Simulation summary

compound & system & functional & remark & mixing energy relative to isostructural SnTe$_2$ and SnSe$_2$ sheets [meV atom⁻¹] \\
\hline
SnTeSe & sheet & PBEsol & doubtful: it includes the strain energy of another functional's geometry & 10.54 \\